Computed values

Gd3BiO4I4 (space group Amm2) / r²SCAN+rVV10 / formation energy: -2.52 eV per atom
BaPd4Zn8 (space group I4/mmm, #139) / DFT-r2SCAN / formation energy: -0.39 eV per atom
Y2Au2Al (space group P4/mbm, #127) / DFT-r2SCAN / formation energy: -0.81 eV per atom
TlReBr6 (space group C2/c, #15) / r²SCAN+rVV10 / formation energy: -0.53 eV per atom
C12H15NOS (space group P-1) / r²SCAN+rVV10 / formation energy: -0.13 eV per atom
Na5Al(PO4)2F2 (space group P-3, #147) / DFT-r2SCAN / formation energy: -2.72 eV per atom
TiVCoAl (space group F-43m, #216) / DFT-r2SCAN / formation energy: -0.41 eV per atom
BaAgGa (space group C2/m, #12) / DFT-r2SCAN / formation energy: -0.37 eV per atom